DFT results

At the DFT-r2SCAN level, Zn3SeTe2 in Pmm2 shows a formation enthalpy of -0.64 eV per atom. At the DFT-PBEsol level, Mn2LaSb2 in P-3m1, no. 164 shows a formation enthalpy of -0.28 eV per atom.